First-principles data

near-interface copper interstitial in SiO₂/Si(001) model 2, 2.7 Å into the Si from interface 1, bonded to 1 O + 6 Si at charge +1, bonded to 1 O + 1 Si at charge -1 by DFT (r2SCAN) (remark: one site in one model; shallow levels aren't counted; includes a wider rearrangement of the stack; its depth differs with its charge) => stable charge with the Fermi level at the VBM of Si 1 e, stable charge with the Fermi level at the CBM of Si -1 e
amorphous HfO₂ with 6.7 OH/nm², band of the bend of OH bonded to two Hf (mixed with the Hf-O stretch of OH bonded to two Hf; the 6th highest in wavenumber of 6 such; one mode per cell) at the reacting site before the step O-H* + O-HfCl3* → (O)2HfCl2* + HCl (earlier: HfCl4 binds at O-H and loses Cl as HCl), slab model with a cell area of 1.2 nm² by DFT (PBEsol) (remark: such values missed their lab check in r2SCAN+rVV10; one small patch, and a learned potential made the glass) => harmonic wavenumber 481 cm-1
reaction HI* → H* + I* on Rh(111) precovered with 1.9 (EtCp) per nm², periodic surface cell of 1.57 square nanometres by harmonic transition-state theory on RPBE//rev-vdW-DF2 (remark: the saddle is mainly another motion than the bond's breaking) => log10 of the backward rate constant in s⁻¹ (300 °C, per site at unit coverages) -4.6
bare C54-TiSi2(001), recoil ejection of Si from the surface, kick along the outward normal to the Si atom, which has 4 Si-Ti and 3 Si-Si bonds to the surface and is outermost, 1.57 nm² cell at 0 K, one trajectory after a recoil of 5.949 eV by r2SCAN molecular dynamics => force pulling the Si back (at 80.44 fs) 0.86 eV/Å, force pulling the Si back (at 107.01 fs) 0.54 eV/Å, force pulling the Si back (at 138.81 fs) 0.28 eV/Å
Co atom dissolved interstitially in amorphous SnO₂, q = +2, EF = Eg/2 above the VBM, average of the lowest-energy sites of all cells by DD-PBE0 on r2SCAN geometries (remark: not checked against measurements; a learned potential made the glass) => solution energy (against a free Co atom) -7.66 eV
BN (F-43m), B on N's site, net spin 0 μB at charge +4 and 1 μB at charge +3 by HISS (remark: one charge is never the lowest (negative U); an unsure charge correction; this method missed its lab check) => transition level above valence band (+4/+3) 1.18 eV, transition level below conduction band (+4/+3) 5.47 eV
hydroxylated (101) surface of α-cristobalite SiO₂, 4.9 OH nm⁻², all single silanols, reaction O-H* + O-ZrCl3* → (O)2ZrCl2* + HCl (later ligand exchange; following O-H* + ZrCl4 → O-ZrCl3* + HCl; the grafted Zr is bonded to one O and one OH of the surface), 1.63 nm² simulation cell by transition-state theory on RPBE//r2SCAN+rVV10 (remark: r2SCAN+rVV10 missed its lab check on barriers) => log10 of the rate constant of crossing the barrier in s⁻¹ (100 °C) 6.5, log10 of the rate constant of crossing the barrier in s⁻¹ (200 °C) 7.9, log10 of the rate constant of crossing the barrier in s⁻¹ (300 °C) 8.8, log10 of the rate constant of crossing the barrier in s⁻¹ (400 °C) 9.4
amorphous InGaZnO₄ with a surface OH density of 6.9 nm⁻², reaction O-H* + GaMe3 → O-GaMe2* + CH4 (first ligand exchange), computational cell spanning 1.16 nm^2 by transition-state theory on HSE06-D3(BJ)//r2SCAN+rVV10 (remark: r2SCAN+rVV10 missed its lab check on barriers; one patch of a glass that a learned potential made) => log10 of the rate of crossing the barrier in s⁻¹ (from the gas at 1 Torr, per free site, 400 °C) 4.4, log10 of the rate constant of crossing the barrier in s⁻¹ (from the adsorbed state, 100 °C) 3.9, log10 of the rate constant of crossing the barrier in s⁻¹ (from the adsorbed state, 200 °C) 5.7, log10 of the rate constant of crossing the barrier in s⁻¹ (from the adsorbed state, 300 °C) 6.9, log10 of the rate constant of crossing the barrier in s⁻¹ (from the adsorbed state, 400 °C) 7.7
adsorbate-free ZrN(100), ordered monolayer of the thiol C10H5F17S (R-SH → RS* + ½ H2, R = 1H,1H,2H,2H-perfluorodecyl), molecular coverage 3.82 nm⁻², 2 per periodic cell by rev-vdW-DF2 => number of gauche bonds in the tails 0 per cell, mean number of bonds to the surface 2 per molecule, mean bond length from the molecule's S to the surface's Zr 2.75 Å
reaction Ni(EtCp)2* + H* → Ni(EtCp)* + EtCpH* on Ni(111), EtCpH: 1-ethylcyclopentadiene by rev-vdW-DF2 (remark: this method missed its lab check; the path may rise further; only an estimate, as no saddle converged) => activation barrier from the separately adsorbed reactants 0.38 eV
amorphous Si3N4 with 4.3 NH2 and 4.3 NH per nm², gain peak (mostly the C-H stretch of CH3 bonded to N) in the infrared difference spectrum (after less before, reacting groups only, field normal to the surface, 20 cm-1 line width) of the step N-H* + Hf(NMe2)4 → N-Hf(NMe2)3* + HNMe2, 1.2 nm² cell by r2SCAN+rVV10 (remark: such values missed their lab check in r2SCAN+rVV10; one small patch, and a learned potential made the glass; the product may have lower forms) => harmonic wavenumber 3062 cm-1
amorphous In-Ga-Zn oxide (In:Ga:Zn = 2:1:2), In atom (with a share of the trapped electrons; neighbours O at 2.19, 2.20, 2.40 and 2.43 Å; nearest metal Zn at 2.85 Å; 1.94 Å from the defect) at an O vacancy (charge 0; the missing O was bonded to 1 In and 3 Zn; nearest metals Zn at 1.5 Å, In at 1.9 Å, Zn at 2.3 Å, Zn at 2.5 Å and Zn at 3.7 Å) by DFT (r2SCAN) (remark: such values missed their lab check, which had only other elements; a learned potential made the glass) => quadrupole coupling C_Q of ¹¹⁵In -283 MHz, field-gradient asymmetry η 0.51
the gas-phase dissociative ionization e⁻ + YCl2(NHtBu) → YCl2 + NHtBu⁺ (rearranged) + 2 e⁻ by CCSD(T)//ωB97X-D3(BJ) (remark: not checked against measurements) => thermochemical threshold energy at 0 K 9.23 eV
Si–Si bond-breaking reaction between OH⁻ and Si(OH)₃-Si(SiH₃)(GeH₃)₂, a cluster model for SiGe, in water, 3 additional explicit H₂O, etchant at 1 mol L⁻¹, associative reaction path by ωB97M-V/SMD//B3LYP-D4 (remark: this method missed its lab check) => electronic energy of the reactant complex relative to the separated reactants -102.6 kJ/mol, electronic energy of the first transition state relative to the separated reactants (Si-O forms and H transfer) -47.6 kJ/mol, electronic energy of the first intermediate relative to the separated reactants (adduct) -80.3 kJ/mol, electronic energy of the second transition state relative to the separated reactants (Si-Si breaks) -83.4 kJ/mol, electronic energy of the second intermediate relative to the separated reactants (with the bond broken and a new group on the center) -135.7 kJ/mol, electronic energy of the third transition state relative to the separated reactants (H transfer) -95.6 kJ/mol
W in place of one Al atom in the top plane of the Al-terminated NiAl(100) surface by r2SCAN+rVV10 on rescaled rev-vdW-DF2 geometries (remark: the same calculation in rev-vdW-DF2 missed its lab check on pure metals) => segregation energy (from the like site 5.7 Å deep, negative if this site is favored) 0.20 eV
amorphous phase of In-Ga-Zn-O with 1:3:6 cation stoichiometry, O atom (bonded to 2 Ga and 2 Zn; 3.44 Å from the defect) at an O vacancy (charge 0; the missing O was bonded to 1 Ga and 3 Zn; nearest metals Ga at 1.6 Å, Zn at 1.7 Å, Zn at 1.8 Å, Zn at 2.7 Å and Zn at 3.0 Å) by HSE06 on r2SCAN geometries (remark: such values missed their lab check; a learned potential made the glass) => quadrupole coupling C_Q of ¹⁷O 2.19 MHz
Al₂SiO₅/GaN(0001) interface with a nearby oxygen vacancy, at 3.0 Å from interface 1 into amorphous Al₂SiO₅ (GaN (0001), Ga face, against Al₂SiO₅), site bonded to 1 Al plus 1 Si by hybrid DFT (HSE06) (remark: one site in one model; includes a wider rearrangement of the stack; not converged with the cell's size; a lower structure may be missing; this method missed its lab check) => transition level above valence band of GaN (+2/0) 2.27 eV, transition level below conduction band of GaN (+2/0) 0.94 eV, transition level above valence band of amorphous Al2SiO5 (+2/0) 3.09 eV, transition level below conduction band of amorphous Al2SiO5 (+2/0) 2.62 eV
initially clean Al(111) with 10.9 O atoms added per nm², recoil ejection of O from the surface, O sitting 0.02 Å below the top atom, 3-fold coordinated to substrate Al, kicked straight out along the normal, lateral cell area 0.83 nm², 0 K by DFT (r2SCAN) => mean length of its O-Al bonds to the surface (before the kick) 1.79 Å, Bader charge of the kicked O (before the kick) -1.71 e, mean Bader charge of the Al bonded to it (before the kick) 1.77 e
non-crystalline SiBCN with 8 atom % H (represented by Si₂₈B₂₄N₅₄C₈H₁₀), reaction B-N + HBr → B-Br + H-N of one molecule with one B-N bond, at one representative 1.44 Å B–N bond, attacked B coordinated by 2 N and 1 C, leaving N by 1 H and 2 B at 104° and 114° to that bond by PBE0-D3(BJ) on r2SCAN+rVV10 geometries (remark: the same calculation in r2SCAN+rVV10 missed its lab check on reaction energies; the glass is a bond-switching model; this glass's gap and easiest reactions may be those of defects; the molecule splits at another bond first) => reaction energy (from the free gas and the empty glass, negative if favourable) -0.95 eV
amorphous Ga-Zn-O with Ga:Zn = 1:1, Zn atom (bonded to 4 O; 3.73 Å from the defect) at an O vacancy holding one H (charge -1; as H on metal; the missing O was bonded to 2 Ga and 2 Zn; nearest metals Ga at 1.1 Å, Ga at 1.7 Å, Zn at 2.3 Å, Zn at 2.4 Å and Zn at 3.5 Å) by HSE06 on r2SCAN geometries (remark: such values missed their lab check; a learned potential made the glass; metals trap two of the electrons) => quadrupole coupling C_Q of ⁶⁷Zn -15.4 MHz
wurtzite-type Zn₀.₆₇Mg₀.₃₃O containing Ce at 2.08% of cation sites and charge-balancing cation vacancies at 2.08% of cation sites, fully relaxed, one Zn₃₀Mg₁₆CeO₄₈ SQS, uniform switching through the layered hexagonal (P6_3/mmc) structure by HSE06 on r2SCAN+rVV10 geometries => calculated band gap (at the transition state) 3.21 eV
Si₂Cl₆* → SiCl₂SiCl₃* + Cl* elementary reaction on Si-terminated IrSi ((011) facet, axes b < a < c) with an Ir precoverage of 19.1 per nm², periodic surface cell of 1.57 square nanometres by harmonic transition-state theory on optB88-vdW//rev-vdW-DF2 (remark: the same calculation in rev-vdW-DF2 missed its lab check on clean surfaces' barriers; the surface itself rearranges; the saddle is mainly another motion than the bond's breaking; may be too fast, as any rise to the separated fragments isn't counted) => log10 of the forward rate constant in s⁻¹ (200 °C) 10.9, log10 of the forward rate constant in s⁻¹ (300 °C) 11.1, log10 of the forward rate constant in s⁻¹ (400 °C) 11.3, log10 of the reaction probability per collision from the gas (300 °C) 0.0
one N atom on free-standing monolayer 1H-WS2 with two S vacancies, one in each face and as close as they can be by HSE06-D3(BJ) on r2SCAN+rVV10 geometries (remark: barely checked against measurements) => binding energy (at its deepest site, against the free atom, positive if bound) 6.60 eV, energy relative to ½ N2 (at its deepest site) -1.73 eV, energy relative to an adatom on the pristine sheet (at its deepest site) -5.77 eV
solid Fe(C5H4Cl)2 (C5H4Cl has SMILES Clc1cc[cH-]c1), molecular crystal in the C2/c structure, primitive cell of 2 formula units by PBE0-D4//rev-vdW-DF2 (remark: the same calculation in rev-vdW-DF2 missed its lab check on differences between like compounds; melting and decomposition are ignored; this method overstates metal-organics' vapor pressures, on average over tenfold) => log10 of the vapor pressure in Pa (25 °C) 1.3, log10 of the vapor pressure in Pa (50 °C) 2.4, log10 of the vapor pressure in Pa (100 °C) 4.2, log10 of the vapor pressure in Pa (150 °C) 5.6, sublimation temperature at a vapor pressure of 1 Torr 316 K